First-principles data

formula	system	theory	remark	result
N2H4 adsorbed on W(110), with half a layer of O in threefold hollows (2×1)	coverage 0.88 per nm², intact	vdW-DF2	not checked against measurements	adsorption energy (negative if bound) -1.08 eV
4-formula-unit perovskite SrTiO3 cell containing 1 Zn and 2 Nb in place of Ti atoms	lowest-energy config. found, stress σ = 0, s.g. P1	r2SCAN+rVV10	not checked against measurements	mean bond length of Sr 2.725 Å; shortest bond of Sr 2.528 Å; effective coordination number of Sr 10.0; largest displacement of Sr from its ideal site 0.17 Å; mean bond length of Nb 1.973 Å; shortest bond of Nb 1.920 Å
tetragonal (P42/nmc) Hf0.5Zr0.5O2 co-doped with 12.5 at.% Gd and 12.5 at.% Nb (cation basis)	fully relaxed Hf12Zr12Gd4Nb4O64 supercell, one special quasi-random structure	r2SCAN+rVV10	-	mean Born effective charge of Gd 4.11 e; mean Born effective charge of Hf 5.35 e; mean Born effective charge of Zr 5.44 e; mean Born effective charge of Nb 5.96 e; mean Born effective charge of O -2.65 e
Si-O scission by HF2⁻(aq) in Si(OH)3-OTi(OH)3 (Ti silicate cluster)	1 M etchant, 3 more waters treated explicitly, associative channel	LC-ωPBE-D3(BJ)/SMD//B3LYP-D4	this method missed its lab check; the change with temperature is unreliable; the metal has fewer neighbors than in many solids, so may react far more easily than its film; the metal may hold too few waters; forms with a further bridge, which can be much lower, were left out	log10 of the Eyring rate per bond in s⁻¹ (80 °C, 1 mol/L of etchant) 3.3
Ir(O2CH)(g) dissociating to Ir(g) and O2CH(g)	-	r2SCAN-D4//ωB97X-D3(BJ)	not checked against measurements; a ground state's spin is unsure	bond dissociation energy at 0 K 3.06 eV
HfCl4 on an unpassivated Si0.5Ge0.5(100) film surface, buckled dimers, primitive (2×2) reconstruction	adsorbed without dissociation, 0.82/nm²	rev-vdW-DF2//r2SCAN+rVV10	the same calculation in r2SCAN+rVV10 missed its lab check; one random arrangement of the alloy	adsorption energy (negative if bound) -1.16 eV
clean NiAl(110)	F atom (bonded to Mo; F-Mo 1.87 Å) of intact adsorbed MoF6, at a coverage of 1.08/nm²	r2SCAN ΔSCF on r2SCAN+rVV10 geometries	not checked against measurements; partly dissociated, with a bond stretched by over 18%	core-level F 1s binding-energy shift (relative to F bonded to Mo in gaseous MoF6, after adding the adsorbate-free surface's work function) -5.23 eV; initial-state part of the F 1s shift (relative to F bonded to Mo in gaseous MoF6, after adding the adsorbate-free surface's work function) -2.46 eV; final-state (screening) part of the F 1s shift (relative to F bonded to Mo in gaseous MoF6, after adding the adsorbate-free surface's work function) -2.77 eV
amorphous InGaZnO4	O atom (bonded to 1 Ga and 2 Zn; to 1 In, 1 Ga and 2 Zn without the defect; 3.24 Å from the defect) at an O vacancy holding two H (charge +2; as one H on metal and a hydroxyl; the missing O was bonded to 3 In and 1 Zn; nearest metals In at 1.8 Å, Zn at 2.0 Å, In at 2.4 Å, In at 2.6 Å and Ga at 3.5 Å)	r2SCAN meta-GGA	not checked against measurements; a learned potential made the glass; includes a lasting rearrangement of the glass; without the cell's charged background, about 0.2 eV higher per unit of positive charge; with the core hole its sign may differ	initial-state O 1s binding-energy shift (relative to its element's mean in the defect-free film) 0.21 eV; initial-state O 1s binding-energy shift (relative to the same atom without the defect) -0.27 eV